Simulation summary

Within hybrid DFT (HSE06), germanium-site arsenic (next to 2 Ge, 3 Si and 5 W) in W4MoGe5Si5 (No. 1) (1 in every 10 substituted) (remark: doubtful: it includes the strain energy of another functional's geometry) is found to have a substitution energy of 0.43 eV.
TaAg2Pt2 (No. 8) was studied in SevenNet-0 (machine-learned potential), where its bulk modulus B equals 190 GPa.